Calculated properties

cubic RbSrIrH$_6$ in F-43m by r²SCAN -> wavenumber of the most intense Raman band in the 1500–3000 cm⁻¹ region 2025 1/cm, Raman scattering efficiency of the strongest peak in the 1500–3000 cm⁻¹ range 241.5 10⁻⁹ per cm and steradian, total Raman scattering efficiency in the 1500–3000 cm⁻¹ range (excluding LO modes) 278.7 10⁻⁹ per cm and steradian, area of the dominant Raman band in the 1500–3000 cm⁻¹ window normalised to the whole-spectrum area 23 %
NaGaH4 in Cmcm by r²SCAN -> wavenumber of the most intense Raman band in the 1500–3000 cm⁻¹ region 1909 1/cm, Raman scattering efficiency of the strongest peak in the 1500–3000 cm⁻¹ range 433.3 10⁻⁹ per cm and steradian, total Raman scattering efficiency in the 1500–3000 cm⁻¹ range (excluding LO modes) 997.4 10⁻⁹ per cm and steradian, area of the dominant Raman band in the 1500–3000 cm⁻¹ window normalised to the whole-spectrum area 35 %
LiAlH4 in I41/a by r²SCAN -> wavenumber of the most intense Raman band in the 1500–3000 cm⁻¹ region 1777 1/cm, Raman scattering efficiency of the strongest peak in the 1500–3000 cm⁻¹ range 1540.1 10⁻⁹ per cm and steradian, total Raman scattering efficiency in the 1500–3000 cm⁻¹ range (excluding LO modes) 1881.0 10⁻⁹ per cm and steradian, area of the dominant Raman band in the 1500–3000 cm⁻¹ window normalised to the whole-spectrum area 62 %
tetragonal sodium tetrahydroborate in P4$_2$/nmc by r²SCAN -> wavenumber of the most intense Raman band in the 1500–3000 cm⁻¹ region 2394 1/cm, Raman scattering efficiency of the strongest peak in the 1500–3000 cm⁻¹ range 328.3 10⁻⁹ per cm and steradian, total Raman scattering efficiency in the 1500–3000 cm⁻¹ range (excluding LO modes) 517.1 10⁻⁹ per cm and steradian, area of the dominant Raman band in the 1500–3000 cm⁻¹ window normalised to the whole-spectrum area 58 %
rhombohedral rubidium silanide (RbSiH$_3$) in R3m by r²SCAN -> wavenumber of the most intense Raman band in the 1500–3000 cm⁻¹ region 1975 1/cm, Raman scattering efficiency of the strongest peak in the 1500–3000 cm⁻¹ range 299.0 10⁻⁹ per cm and steradian, total Raman scattering efficiency in the 1500–3000 cm⁻¹ range (excluding LO modes) 468.2 10⁻⁹ per cm and steradian, area of the dominant Raman band in the 1500–3000 cm⁻¹ window normalised to the whole-spectrum area 34 %